Computed values

Task: estimate the transition-state theory on optB88-vdW//r²SCAN+rVV10 result for the reaction Hf(NMe2)4 → Hf(NMe2)3* + NMe2* (Hf(NMe2)4 = tetrakis(dimethylamido)hafnium) at a full inhibitor layer of thiophene (bound by thiophene → C4H4S*; 2.7 per nm²) on clean W(110) (lateral cell area 1.48 nm², under 10 Pa of gas) (remark: not checked against measurements; with estimated vibrations).
Answer: log10 of the rate constant of the reaction from the adsorbed state in s⁻¹ (250 °C) -6.8

Task: estimate the transition-state theory on optB88-vdW//r²SCAN+rVV10 result for the reaction O-H* + HfCp(NMe2)3 → O-Hf(NMe2)3* + CpH (HfCp(NMe2)3 = (cyclopentadienyl)tris(dimethylamido)hafnium) on methylated a-SiO2 representing SiOCH, with surface densities of 2.8 nm⁻² for Si-CH3 and 1.4 nm⁻² for OH (lateral cell area 1.45 nm², under 10 Pa of gas) (remark: r2SCAN+rVV10 missed its lab check on sticking probabilities; one patch of a glass that a learned potential made; the slab may have a lower form; with estimated vibrations).
Answer: log10 of the rate constant of the reaction from the adsorbed state in s⁻¹ (250 °C) 3.1

Task: estimate the transition-state theory on HSE06-D3(BJ)//r²SCAN+rVV10 result for the reaction [C4H10N]* + MoO2Cl2 → Cl* + [C4H10N]MoO2Cl at a full inhibitor layer of butylamine (bound by BuNH2 + OH* → C4H10N* + H2O; 3.6 per nm²) on non-crystalline Al2O3 with 7.2 surface OH groups per square nanometer (lateral cell area 1.11 nm², under 10 Pa of gas) (remark: not checked against measurements; from a constrained structure, not a true saddle; one patch of a glass that a learned potential made; the slab has a lower form; with estimated vibrations).
Answer: log10 of the rate constant of the reaction from the adsorbed state in s⁻¹ (400 °C) 1.2

Q: What does transition-state theory on optB88-vdW//r²SCAN+rVV10 give for the reaction Ru(EtCp)(NC4H4) → C11H12NRu* + H* (by C-H scission; Ru(EtCp)(NC4H4) = (ethylcyclopentadienyl)(pyrrolyl)ruthenium) on Cu2O(100) model of the Cu native oxide, with 5.6 bridging OH sites per nm² (lateral cell area 1.43 nm², under 10 Pa of gas) (remark: r2SCAN+rVV10 missed its lab check on sticking probabilities; with estimated vibrations)?
A: The log10 of the rate constant of the reaction from the adsorbed state in s⁻¹ (250 °C) is -1.8.

Task: estimate the transition-state theory on rev-vdW-DF2//r²SCAN+rVV10 result for the reaction RuCpEt(CO)2 → Ru(C5H5)Et(CO)* + CO* (RuCpEt(CO)2 = dicarbonyl(cyclopentadienyl)(ethyl)ruthenium) on clean Ru(0001) (lateral cell area 1.01 nm², under 10 Pa of gas) (remark: this method missed its lab check on sticking probabilities).
Answer: log10 of the rate constant of the reaction from the adsorbed state in s⁻¹ (250 °C) 12.5

Task: estimate the transition-state theory on optB88-vdW//r²SCAN+rVV10 result for the reaction Mo(CO)6 → Mo(CO)5* + CO* at a full inhibitor layer of methanesulfonic acid (bound by MeSO3H → CH3SO3* + ½ H2; 5.9 per nm²) on bare Mo(110) (1.54 nm² cell, gas at 10 Pa) (remark: not checked against measurements; from a constrained structure, not a true saddle; the inhibitors move aside, over an unknown barrier; with estimated vibrations).
Answer: log10 of the rate constant of the reaction from the adsorbed state in s⁻¹ (250 °C) -51.2

Q: What does transition-state theory on rev-vdW-DF2//r²SCAN+rVV10 give for the reaction O-H* + Ru(tmm)(CO)3 → O-Ru(CO)3(tmm·H)* (Ru(tmm)(CO)3 = tricarbonyl(trimethylenemethane)ruthenium) at a full inhibitor layer of acetic acid (bound by AcOH + OH* → C2H3O2* + H2O; 4.5 per nm²), less one molecule per cell, on hydroxylated m-ZrO2(-111) surface (4.5 bridging OH/nm²) (lateral cell area 1.33 nm², under 10 Pa of gas) (remark: not checked against measurements; with estimated vibrations)?
A: The log10 of the rate constant of the reaction from the adsorbed state in s⁻¹ (250 °C) is -5.3.

Q: What does transition-state theory on optB88-vdW//r²SCAN+rVV10 give for the reaction [C6H6N]* + MoO2Cl2 → Cl* + [C6H6N]MoO2Cl at a full inhibitor layer of aniline (bound by aniline → C6H6N* + ½ H2; 4.5 per nm²) on bare TiN(100) (1.78 nm² cell, gas at 10 Pa) (remark: not checked against measurements; from a constrained structure, not a true saddle; its electronic state is in doubt; the top may be a constrained point on the way into the layer; with estimated vibrations)?
A: The log10 of the rate constant of the reaction from the adsorbed state in s⁻¹ (400 °C) is -0.1.

Q: What does transition-state theory on rev-vdW-DF2//r²SCAN+rVV10 give for the reaction Ru(EtCp)2 → Ru(EtCp)* + EtCp* (Ru(EtCp)2 = bis(ethylcyclopentadienyl)ruthenium) at a full inhibitor layer of aniline (bound by aniline → C6H6N* + ½ H2; 5.4 per nm²) on bare Cu(111) (1.48 nm² cell, gas at 10 Pa) (remark: not checked against measurements; a surface atom is drawn up, over an unknown barrier; from a constrained structure, not a true saddle; with estimated vibrations)?
A: The log10 of the rate constant of the reaction from the adsorbed state in s⁻¹ (250 °C) is -19.7.

Task: estimate the transition-state theory on ωB97M-V//r²SCAN+rVV10 result for the reaction O-[C4H12NSi]* + HfCp2Me2 → O-Hf(C5H5)2Me* + [C4H12NSi]Me (HfCp2Me2 = bis(cyclopentadienyl)dimethylhafnium) at a full inhibitor layer of bis(dimethylamino)dimethylsilane (bound by SiMe2(NMe2)2 + H* → SiC4H12N* + C2H7N; 1.7 per nm²) on non-crystalline HfO2 with 6.7 surface OH groups per square nanometer (lateral cell area 1.19 nm², under 10 Pa of gas) (remark: not checked against measurements; a higher saddle may lie on the way; from a constrained structure, not a true saddle; one patch of a glass that a learned potential made; with estimated vibrations).
Answer: log10 of the rate constant of the reaction from the adsorbed state in s⁻¹ (250 °C) -20.5

Q: What does transition-state theory on HSE06-D3(BJ)//r²SCAN+rVV10 give for the reaction O-[C4H12NSi]* + MoO2Cl2 → O-MoOCl2(O[C4H12NSi])* at a full inhibitor layer of bis(dimethylamino)dimethylsilane (bound by SiMe2(NMe2)2 + H* → SiC4H12N* + C2H7N; 2.0 per nm²), less one molecule per cell, on non-crystalline TiO2 with 4.1 surface OH groups per square nanometer (lateral cell area 1.46 nm², under 10 Pa of gas) (remark: not checked against measurements; one patch of a glass that a learned potential made; with estimated vibrations)?
A: The log10 of the rate constant of the reaction from the adsorbed state in s⁻¹ (400 °C) is 4.4.

Q: What does transition-state theory on optB88-vdW//r²SCAN+rVV10 give for the reaction Ru(dmbd)(CO)3 → Ru(dmbd)(CO)2* + CO (Ru(dmbd)(CO)3 = tricarbonyl(2,3-dimethylbutadiene)ruthenium) at a full inhibitor layer of acetylacetone (enol) (bound by Hacac + NH2* → C5H7O2* + NH3; 3.4 per nm²) on amorphous Si3N4 with 4.3 NH2 and 4.3 NH per 100 Å² of surface (lateral cell area 1.16 nm², under 10 Pa of gas) (remark: not checked against measurements; a structure isn't fully relaxed; from a constrained structure, not a true saddle; its edge-sharing tetrahedra may be unusually reactive; one patch of a glass that a learned potential made; the slab has a lower form; with estimated vibrations)?
A: The log10 of the rate constant of the reaction from the adsorbed state in s⁻¹ (250 °C) is -59.8.

Task: estimate the transition-state theory on ωB97M-V//r²SCAN+rVV10 result for the reaction O-H* + GeCl4 → O-GeCl3* + HCl on amorphous Si2N2O slab bearing NH2 (1.7 nm⁻²), OH (3.4 nm⁻²) and NH (3.4 nm⁻²) (lateral cell area 1.18 nm², under 10 Pa of gas) (remark: r2SCAN+rVV10 missed its lab check on sticking probabilities; includes a surface proton's move; its edge-sharing tetrahedra may be unusually reactive; one patch of a glass that a learned potential made; the slab has a lower form; with estimated vibrations).
Answer: log10 of the rate constant of the reaction from the adsorbed state in s⁻¹ (250 °C) 5.3

Task: estimate the transition-state theory on rev-vdW-DF2//r²SCAN+rVV10 result for the reaction MoCl5 → MoCl4* + Cl* at a full inhibitor layer of acetylacetone (enol) (bound by Hacac + OH* → C5H7O2* + H2O; 2.8 per nm²), less one molecule per cell, on wurtzite CoO(0001) with 5.7 bridging OH per nm² (a model of cobalt's native oxide) (1.40 nm² cell, gas at 10 Pa) (remark: not checked against measurements; its electronic state is in doubt; this method nearly closes the oxide's gap; with estimated vibrations).
Answer: log10 of the rate constant of the reaction from the adsorbed state in s⁻¹ (400 °C) 5.9

Q: What does transition-state theory on rev-vdW-DF2//r²SCAN+rVV10 give for the reaction Ru(tmm)(CO)3 → Ru(tmm)(CO)2* + CO* (Ru(tmm)(CO)3 = tricarbonyl(trimethylenemethane)ruthenium) at a full inhibitor layer of acetylacetone (enol) (bound by Hacac → C5H7O2* + H*; 2.6 per nm²) on bare C54-phase TiSi2(001) (lateral cell area 1.57 nm², under 10 Pa of gas) (remark: not checked against measurements; a higher saddle may lie on the way; from a constrained structure, not a true saddle; the inhibitors move aside, over an unknown barrier; the slab has a lower form; with estimated vibrations)?
A: The log10 of the rate constant of the reaction from the adsorbed state in s⁻¹ (250 °C) is -11.8.

Task: estimate the transition-state theory on optB88-vdW//r²SCAN+rVV10 result for the reaction BuPO3H2 → C4H10O3P* + H* (by C-H scission; BuPO3H2 = butylphosphonic acid) on bare Co(0001) (1.47 nm² cell, gas at 10 Pa) (remark: r2SCAN+rVV10 missed its lab check on sticking probabilities; with estimated vibrations).
Answer: log10 of the rate constant of the reaction from the adsorbed state in s⁻¹ (250 °C) 5.0